Simulation summary

[r²SCAN] Hf2SnGeO8 (I-4m2), shear strain of +2.25% between the [110] and [001] directions: effective mass of electrons = 0.45 m₀
[r²SCAN] La-Fe-Ir-Ga compound La2FeIr4Ga3 (P-4m2) (remark: not the ground state): polycrystalline shear wave velocity = 1.833 km s⁻¹, Debye temperature derived from elastic moduli = 231.7 K
[GGA-PBEsol] Cu4TeSeS6 (P1) (remark: doubtful: it relaxed to a cell whose proportions differ from the given one's by over 8%): onset of the high-absorption region (α ≥ 10/μm) = 1.081 eV, 589 nm reflectivity = 43.55 %, n(589 nm) = 3.895, absorption index k at 589 nm = 1.907, n(193 nm) = 1.898, absorption index k at 193 nm = 1.870
[r²SCAN] CrNi6Sb (P4/mmm): formation energy from the elements = -0.04 eV per atom
[r2SCAN+D4] MgCd3Te4 (magnesium cadmium telluride) (Pc) (remark: doubtful: it includes the strain energy of another functional's geometry): energy difference ΔE with respect to the I-42m ordered configuration = -0.113 meV per atom
[WC] LaLuSe3 (lanthanum lutetium selenide) (Pnma): calculated electronic band gap = 1.75 eV
[PET-OMat-S (machine-learned potential)] LaSiBi2 (P4/mmm), using the LaGeBi2 cell parameters: Hill shear modulus = 14.28 GPa, modulus of elasticity (Hill average) = 39.09 GPa, C11 = 67.36 GPa, C12 = 57.51 GPa, C13 = 37.47 GPa, C33 = 57.25 GPa
[SOGGA] NiFe6Ge6 (nickel iron germanide) (Immm): calculated electronic band gap = 0.00 eV
[HSE] InGa2BP4 (Imm2): formation energy from the elements = -0.21 eV per atom
[r²SCAN] tetragonal rutile vanadium(IV) oxide, uniaxially strained by -1.5% along [110]: DOS within ~0.2 eV of E_F = 0.459 states/eV per atom, DOS spin polarization near E_F = 100 %, largest local magnetic moment (spin contribution) = 1.131 μ_B, ΔE vs. the undeformed cell = 3.610 meV per atom, uniaxial stress (+ tensile, − compressive) = -7.549 GPa
[M06-2X] HfO2 (Pmn21): calculated lowest direct bandgap = 8.870 eV [measured: HfO2 (phase not stated): smallest direct gap = 5.9 eV]
[mTASK] Pb2GeO4 (I4/mmm), at 16 GPa: effective mass of electrons = 0.27 m₀
[r²SCAN] Zr3ScS4 (Pm-3m): formation energy from the elements = -1.73 eV per atom
[MACE-MPA-0 (machine-learned potential)] Co4Fe3Ni (P-4m2), at 3 GPa: cell volume per atom = 11.2 Å3/atom
[LDA] Rb2VF4 (rubidium vanadium fluoride) (I4/mmm), FM configuration: cell volume per atom = 15.8 Å3/atom
[r²SCAN] Co-Ag-Cu compound Co4AgCu (Amm2): magnetization M = 1.27 μB per atom